DFT results

wurtzite GaN with 8.33% Li and 8.33% Ta on the cation sublattice, relaxed lattice parameters and positions (zero stress), one Ga₄₀Li₄Ta₄N₄₈ SQS, no configurational averaging; r2SCAN+rVV10; volume per cation 23.16 Å^3; axial ratio c/a 1.606; average internal structural parameter u 0.3846
thermal-mode ALD of RuAl, step 1 RuF₅, step 2 Al(CH₃)₂Cl, step 3 H₂, on the Al-terminated RuAl(100) growth surface, doses: 10 Pa for 2 s then 100 Pa for 10 s then 100 Pa for 10 s, with 5 s purges; a mean-field microkinetic model on optB88-vdW//rev-vdW-DF2 (worse than guessing on published processes) (remark: this model missed its lab check; saturation is unsure, as dense layers rebuild the surface; no growth of RuAl, with solid AlF3 favoured; that may be false, as this functional puts deposition too far uphill); net growth per cycle (GPC) of Al at 100 °C 0.00 atoms/nm²; net growth per cycle (GPC) of Ru at 100 °C 0.00 atoms/nm²; net growth per cycle (GPC) of Al at 200 °C 0.00 atoms/nm²; net growth per cycle (GPC) of Ru at 200 °C 0.00 atoms/nm²
gaseous GeMe2(CF3), name: dimethyl(trifluoromethyl)germanium; binary-encounter-Bethe (BEB) theory on Hartree-Fock orbitals with an ωB97M-V threshold (remark: not checked against measurements); Maxwellian electron-impact ionization rate coefficient at T_e = 2 eV 3.1e-16 m³/s; Maxwellian electron-impact ionization rate coefficient at T_e = 3 eV 2.1e-15 m³/s; Maxwellian electron-impact ionization rate coefficient at T_e = 5 eV 1.3e-14 m³/s; Maxwellian electron-impact ionization rate coefficient at T_e = 10 eV 7.5e-14 m³/s
zb-GaN:B with B on 6.25% of cation sites, relaxed lattice parameters and positions (zero stress), one Ga₄₅B₃N₄₈ SQS, no configurational averaging; DFT-r2SCAN (remark: not checked against measurements); unit-cell parameter a 4.444 Å
CH₃CH₂CH₂C* dissociation to CH₃CH₂CHC* + H* at the (0001) surface of ruthenium; r2SCAN+rVV10//rev-vdW-DF2 (remark: not checked against measurements); reaction energy with each species adsorbed separately -0.34 eV
an antiparallel bilayer of WS2 on MoS2 in AbA BaB stacking, sites lettered from the bottom, anions in capitals, strained to a common lattice, doped by two symmetric gates, carriers at 300 K, atoms held fixed; r2SCAN+rVV10 (remark: not checked against measurements; rough if the carriers fill a light pocket); E_F − E_VBM at a hole doping of 3×10¹³ cm⁻² -73 meV; E_F − E_VBM at a hole doping of 1×10¹³ cm⁻² -11 meV; E_F − E_VBM at a hole doping of 0.3×10¹³ cm⁻² 29 meV; Fermi level relative to the conduction band minimum at an electron density of 0.3×10¹³ cm⁻² -26 meV; Fermi level relative to the conduction band minimum at an electron density of 1×10¹³ cm⁻² 15 meV; Fermi level relative to the conduction band minimum at an electron density of 3×10¹³ cm⁻² 56 meV
H-covered Si(001)-2×1, with one P atom just under the site, reaction GeH4(g) + H* → GeH3* + H2(g) (exchange with a surface group; the molecule's Ge atom gives one of its own H atoms to the leaving group, and takes the surface's) at a surface Si atom, 2.36 nm² cell; RPBE//r2SCAN+rVV10 (remark: not checked against measurements; other bonds change too; the product isn't quite the equation's; the saddle covers only part of the step); E_a,rev (from adsorbed products) 0.99 eV
4H polytype of SiC (P6₃mc) with antimony substituted for 6.25% of its carbon atoms (3.0×10²¹ dopants per cm³), neutral dopant in a periodic supercell, hexagonal site with 4 Si neighbors, undoped r2SCAN lattice parameters, 3m site symmetry, without SOC; LAK on r2SCAN geometries (remark: not checked against measurements; another form is close in energy, and other methods may prefer it; the valence band edge is ill-defined); calculated mean energy of the second-lowest minority-spin Sb p level in the gap (above the valence band edge) 1.43 eV; calculated bottom of the second-lowest minority-spin Sb p level in the gap (above the valence band edge) 1.12 eV; calculated top of the second-lowest minority-spin Sb p level in the gap (above the valence band edge) 1.96 eV; filling of the second-lowest minority-spin Sb p level in the gap 97 %; share on Sb of the second-lowest minority-spin Sb p level in the gap 43 %
amorphous SiO2 with 4.1 OH per nm², band of the bend of OH bonded to Si (mixed with the Si-O stretch of OH bonded to Si; one mode per cell) at the reacting site after the step O-H* + SiHCl3 → O-SiHCl2* + HCl, 1.5 nm² cell; DFT-PBEsol (remark: such values missed their lab check in r2SCAN+rVV10; one small patch, and a learned potential made the glass; the product may have lower forms); harmonic vibrational frequency 892 cm-1
amorphous In_10Ga_1Zn_1O_x; DFT-r2SCAN (remark: a learned potential made the glass); electronic dielectric constant ε_∞ 4.41; density 6.57 g/cm³
amorphous InGaZnO_x (In/Ga/Zn molar ratio 3/2/1), In atom (neighbours O at 2.10, 2.11, 2.14, 2.19, 2.20 and 2.33 Å; nearest metal Ga at 3.01 Å; 4.39 Å from the defect) at interstitial H (charge 0; as H on metal; nearest metals Zn at 1.7 Å, Zn at 2.3 Å, Ga at 2.9 Å, Ga at 3.2 Å and Ga at 3.3 Å); LAK on r2SCAN geometries (remark: a learned potential made the glass; the structure isn't a minimum in HSE06; the isotropic part lacks core polarization; this form is never the stable one in HSE06); ¹¹⁵In Fermi contact hyperfine coupling 21.7 MHz; principal hyperfine parameter A_ii of ¹¹⁵In (smallest in magnitude) 17.3 MHz; A_mid(¹¹⁵In) (hyperfine principal value of intermediate magnitude) 18.1 MHz; largest-magnitude eigenvalue of the In-115 hyperfine matrix 29.7 MHz
ScAl in Pm-3m, interstitial Cl, most stable site, Cl next to 2 Al and 4 Sc; DFT-r2SCAN (remark: rough, from a coarse k-mesh); relaxation volume ΔV_rel 23.8 Å^3